{"compound": "(0001)-oriented Ni3Sn-type InNi3 surface", "system": "6.2 Å slab", "method": "HSE06", "net moment [μB per atom]": 0.47}
{"compound": "(010)-oriented orthorhombic CoNi3Pt3 surface", "space_group": "Imm2", "system": "9.0 Å slab", "method": "GGA-PBEsol", "work function [eV]": 5.26}
{"compound": "(001)-oriented orthorhombic CdKSnTe4Tl surface", "space_group": "I222", "system": "12.7 Å slab", "method": "optB88-vdW", "electron affinity [eV]": 4.29}
{"compound": "tetragonal AlFe4Si3", "space_group": "P4/mmm", "system": "Zn-on-Al substitution (ZnAl), 1 out of 4", "method": "r²SCAN+SOC", "density of states within about 0.4 eV of the Fermi level [states/eV per atom]": 0.506}